Crystal	Space group	System	Functional	Result
C24H22Na2O12P4	P-1	(010) surface, terminated by O (out of CO), with H beneath and, on the other side, O-terminated, with H, H, C (out of CO) and O beneath	r2SCAN+rVV10	mean surface energy 0.36 J/m²; filled surface states above valence top 0.34 eV; mean tensile surface stress averaged over directions 0.5 N/m
cubic perovskite barium bismuth oxide	-	(210) surface, BaO-terminated, with BiO2 beneath and, on the other side, BiO2-terminated, with BaO beneath	r2SCAN	mean surface energy 0.64 J/m²; mean tensile surface stress averaged over directions 1.2 N/m
Ga4BiAs3	Amm2	(010) surface, Ga-terminated, with 2 As beneath and, on the other side, Ga2BiAs-terminated, with Ga beneath	r2SCAN+rVV10	mean surface energy 0.67 J/m²; mean tensile surface stress averaged over directions 0.6 N/m
Ag2GaBSe4	I-4	(102) surface, terminated by 2 Se, with Ag2GaBSe beneath and, on the other side, Se-terminated, with Ag2GaBSe beneath	r2SCAN	mean surface energy 0.33 J/m²; filled surface states above valence top 0.25 eV; mean tensile surface stress averaged over directions 0.3 N/m
Y9In3N2	P-3m1	(10-10) surface, YIn-terminated, with 2 Y beneath and, on the other side, terminated by 2 Y, with YInN, 2 Y and YInN beneath	r2SCAN	mean surface energy 1.16 J/m²; mean tensile surface stress averaged over directions 1.1 N/m
SrCoZn2Ga	P4/mmm	(001) surface, CoZn2-terminated, with SrGa beneath and, on the other side, SrGa-terminated, with CoZn2 beneath	r2SCAN	mean surface energy 1.16 J/m²; mean tensile surface stress averaged over directions 2.0 N/m
TaNbInC	P-6m2	(10-10) surface, terminated by In (out of Ta2In), with 2 Nb (out of Nb2In) and 2 C beneath and, on the other side, terminated by In (out of Nb2In), with 2 Ta (out of Ta2In) and 2 C beneath	r2SCAN	mean surface energy 1.88 J/m²; mean tensile surface stress averaged over directions 2.1 N/m
LaRh2SnGe	P4/nmm	(001) surface, La-terminated, with Ge beneath and, on the other side, Rh-terminated, with 2 Sn beneath	r2SCAN	mean surface energy 1.57 J/m²; mean tensile surface stress averaged over directions 0.8 N/m
Ti7TaC8	Fm-3m	(110) surface, Ti3TaC4-terminated, with Ti4C4 beneath and, on the other side, Ti4C4-terminated, with Ti3TaC4 beneath	r2SCAN	mean surface energy 3.99 J/m²; mean tensile surface stress averaged over directions 1.8 N/m
Sc3C4	P4/mnc	(101) surface, ScC-terminated, with ScC and C beneath and, on the other side, C-terminated, with C beneath	r2SCAN	mean surface energy 1.61 J/m²; mean tensile surface stress averaged over directions 0.2 N/m
YPd2O4	I4_1/a	(211) surface, Pd-terminated, with 2 O beneath and, on the other side, terminated by 2 O, with YO beneath	r2SCAN	mean surface energy 1.49 J/m²; mean tensile surface stress averaged over directions 1.5 N/m
ZrSe5	Cmcm	(041) surface, Se-terminated, with half a layer of Se, Se, Zr, Se, Se, half a layer of Se, Se, Se, 2 Se and Se beneath and, on the other side, Se-terminated, with half a layer of Se, Zr, Se, half a layer of Se, Se, Se, 2 Se and Se beneath	r2SCAN+rVV10	mean surface energy 0.25 J/m²; mean tensile surface stress averaged over directions 0.1 N/m